## tetradymite Bi₂Te₂S
r2SCAN+rVV10 results
rms displacement along one axis at 298 K (Bi): 0.117 Å
rms displacement along one axis at 298 K (Te): 0.110 Å
rms displacement along one axis at 298 K (S): 0.113 Å

## Heusler Pd₂ZrIn
DFT-r2SCAN results
rms displacement along one axis at 298 K (Pd): 0.134 Å
rms displacement along one axis at 298 K (Zr): 0.100 Å
rms displacement along one axis at 298 K (In): 0.107 Å

## monoclinic Cs₄IrO₄ (No. 12)
DFT-r2SCAN results
rms displacement along one axis at 298 K (Cs): 0.140 Å
rms displacement along one axis at 298 K (Ir): 0.104 Å
rms displacement along one axis at 298 K (O): 0.145 Å

## rhombohedral RbIn(SeO₄)₂ (No. 148)
DFT-r2SCAN results
rms displacement along one axis at 298 K (Rb): 0.169 Å
rms displacement along one axis at 298 K (In): 0.106 Å
rms displacement along one axis at 298 K (Se): 0.103 Å
rms displacement along one axis at 298 K (O): 0.136 Å